At the PBEsol ΔSCF on r2SCAN+rVV10 geometries level, a Cl atom (bonded to N of the surface) of reacted Cl2 (split into Cl (on Hf) and Cl (on N)) on aminated (001) surface of monoclinic HfO2 with 3.8 bridging NH2 and 3.8 bridging OH groups per nm² (surface coverage 0.95 nm⁻²) (remark: not checked against measurements; the surface is metastable, as it has a lower form; other products may be lower; less sure, as electrons probably drifted into a level that the hole pulls down) shows a core-level Cl 2p3/2 binding-energy shift (relative to Cl bonded to Cl in gaseous Cl2) of -3.51 eV.
According to PBEsol ΔSCF on r2SCAN+rVV10 geometries, a Cl atom (bonded to Ti of the surface) of reacted SiCl4 (split into Cl3Si (on O and Ti) and Cl (on Ti)) on clean anatase-TiO2(101) slab (surface coverage 0.86 nm⁻²) (remark: not checked against measurements; other products may be lower) has a core-level Cl 2p3/2 binding-energy shift (relative to Cl bonded to Si in gaseous SiCl4) of -3.50 eV.
According to RPBE ΔSCF on r2SCAN+rVV10 geometries, a Cl atom (bonded to P, and to Rh of the surface) of intact adsorbed PCl3 on clean Rh(111) (surface coverage 1.01 nm⁻²) (remark: not checked against measurements; at best metastable, as a reacted form is lower) has a core-level Cl 2p3/2 binding-energy shift (relative to Cl bonded to P in gaseous PCl3, after adding the adsorbate-free surface's work function) of -2.22 eV.
According to r2SCAN ΔSCF on r2SCAN+rVV10 geometries, a Cl atom (in Cl3Zr; bonded to Zr; one of 3 alike) of the adsorbed product of the step O-H* + ZrCl4 → O-ZrCl3* + HCl on Ge(100)-(2×1) with one OH and one H coadsorbed on each dimer in a non-alternating arrangement along the row (surface coverage 0.78 nm⁻²) (remark: not checked against measurements; the product may have lower forms) has a core-level Cl 2p3/2 binding-energy shift (relative to Cl bonded to Zr in gaseous ZrCl4) of -3.12 eV, an initial-state part of the Cl 2p3/2 shift (relative to Cl bonded to Zr in gaseous ZrCl4) of -1.42 eV and a final-state (screening) part of the Cl 2p3/2 shift (relative to Cl bonded to Zr in gaseous ZrCl4) of -1.70 eV.